- vapor-phase GeH2 insertion into a bond of MoOCl4 producing MoO(GeH2Cl)Cl3: ωB97X-D3(BJ) reacting Mo-Cl bond length in reactant 1 2.27 angstrom, Mayer's bond order for the reacting molybdenum-chlorine bond in the first-listed reactant 1.09, Hirshfeld charge of Mo in the first reactant 0.82 e